Simulation summary

formula	space group	case	theory	mean distance to the nearest neighbour [Å]	shortest distance from S to its first shell of neighbours [Å]	longest distance from S to its first shell of neighbours [Å]
ordered Ge0.5Si0.5S2	I-4	+3.6% uniaxial strain along [110], other dimensions held	DFT (PBE)	2.171	2.152	2.268